When one impact of a neutral 25 eV Ar atom on initially bare W(110) after adding 14.2 F per nm² (normal incidence, aimed 0.1 Å from the highest atom (F), path passing 0.08 Å from F 1.6 Å above the top and 1.37 Å from W at the top, slab at 0 K, at peak force on the projectile) is calculated with r2SCAN molecular dynamics (remark: one trajectory, not a mean), the force acting on the projectile is 30.1 eV/Å, the projectile–nearest F distance is 1.53 Å, the projectile depth d below the host's uppermost atom (d < 0 above it) is -2.74 Å and the kinetic energy of the projectile is 7.47 eV.

We ran ωB97X-D3(BJ) on the reactant complex for gas-phase abstraction from Al(C2H5)3 by atomic hydrogen to give Al(C2H4)(C2H5)2 and H2 (spin multiplicity 2) and found that its length of the C–H bond that is cleaved in the reaction is 1.10 Å, its bond order (Mayer) of the C–H bond broken on going from reactants to products is 0.96, its hydrogen–hydrogen distance for the bond formed by the reaction is 2.83 Å and its bond order (Mayer) of the H-H bond created by the reaction is 0.00.

We ran DD-r2SCAN on the F-H pair (F_i–H_i) in cubic In2O3 (spin-polarized, total moment 1 μB at charge state +1 and 0 μB at charge state 0) (remark: the host also self-traps holes; such values missed their lab check) and found that its E_abs for hole photoemission to the valence band from q = +1 (vertical) is 1.91 eV.

When an In atom (bonded to 6 O; 3.78 Å from the defect) at interstitial H (charge -1; as a hydroxyl; nearest metals Zn at 2.4 Å, Zn at 2.5 Å, In at 2.7 Å, In at 2.8 Å and In at 3.0 Å) in a-In-Zn-O (cation ratio In:Zn = 2:1) is calculated with DFT (r2SCAN) (remark: not checked against measurements; a learned potential made the glass; metals trap two of the electrons, and in HSE06 such forms are almost never as stable as charge +1; includes a lasting rearrangement of the glass; without the cell's charged background, about 0.2 eV higher per unit of positive charge; with the core hole its sign may differ), the initial-state contribution to the In 1s binding energy shift from the average over In atoms in the defect-free film is 0.14 eV and the defect-induced initial-state shift in the In 1s binding energy of the same atom is -0.07 eV.